According to DFT (LDA), trigonal Hf2TiTe6 (space group P-31m) (remark: doubtful: it includes the strain energy of another functional's geometry) has an energy relative to the composition-weighted average of TiTe2 and HfTe2 in their P-3m1 forms of 9.313 meV per atom.